{"compound": "Li solute in Cu", "method": "DFT (r2SCAN)", "sensitivity of stacking-fault energy to solute concentration [mJ/m² per at.%]": -1.20, "stacking fault energy at zero solute concentration [mJ/m²]": 51.1, "change in crystal volume due to one solute atom [Å3]": 0.374}